DFT results

Q: What does r²SCAN give for a Zn atom (bonded to 5 O; 3.51 Å from the defect) at interstitial H (charge -1; as H on metal; nearest metals Zn at 1.6 Å, In at 1.8 Å, Zn at 2.3 Å, Zn at 3.3 Å and In at 3.4 Å) in amorphous In-Zn-O with In:Zn = 1:2 (remark: such values missed their lab check; a learned potential made the glass; usually not the lowest form at this charge)?
A: The ⁶⁷Zn quadrupole coupling C_Q (eQV_zz/h) is -18.0 MHz and the ηQ is 0.29.